DFT results

Compound  Space group  Case  Method  Result
Ag8Cu  -  (100) film, about 9 Å thick ({731} on the underlying cubic axes), with Zn for the outermost Ag  BEEF-vdW  density of states within about 0.2 eV of the Fermi level 0.284 states/eV per atom
trigonal Pd2Ag7  P-31m, #162  -  EAM (force field)  lowest optical phonon at the zone centre (negative if imaginary) 61.97 cm⁻¹
tetragonal Ba2InO4  I4/mmm, #139  (100) facet, 10.5 Å thick layer  SevenNet-l3i5 (machine-learned potential)  surface energy 0.63 J/m2
cubic MgTaRuCo  F-43m, #216  Rh substitutional on Co, on 1 of 8 sublattice sites  GGA-PBEsol  substitution energy -0.96 eV
trigonal W2C  P-31m, #162  (11-20) facet, 7.8 Å thick layer  r²SCAN  mean distance to the nearest neighbour 2.068 Å; distance between the film's outermost nuclei 6.399 Å; shortest distance between two atoms 2.035 Å
tetragonal WCo2Ni  I4/mmm, #139  (100) facet, 5.4 Å thick layer  PET-OMat-S (machine-learned potential)  surface energy 2.97 J/m2
CoPt2  I4/mmm  (110) surface, 5.7 Å film  HSE03  density of states within about 0.2 eV of the Fermi level 0.506 states/eV per atom; spin polarisation near the Fermi level -16.40 %; largest spin moment on one atom 2.581 μB
orthorhombic Ti7Rh  Immm, #71  -  r²SCAN+D3(BJ)+SOC  density of states within about 0.2 eV of the Fermi level 1.228 states/eV per atom
tetragonal Rb2ZrCl4Br2  I4/m, #87  (101) facet, 11.9 Å thick layer  GAM  electron affinity 3.36 eV
triclinic KHSeO3  P-1, #2  (110) facet, 10.0 Å thick layer  GGA-PBEsol  electron affinity 2.34 eV
LiLa2AuO2Te2  P-4m2  -  HSE06  calculated widest gap near the Fermi level 2.071 eV; calculated gap between filled and empty levels 2.071 eV
tetragonal CsCuF3  I4/mcm, #140  -  GGA-PBEsol  elastic constant C33 131.9 GPa; elastic constant C44 22.68 GPa; Poisson's ratio (Hill average) 0.276; longitudinal speed of sound in a polycrystal 3.274 km/s; transverse speed of sound in a polycrystal 1.821 km/s; elastic Debye temperature 238.2 K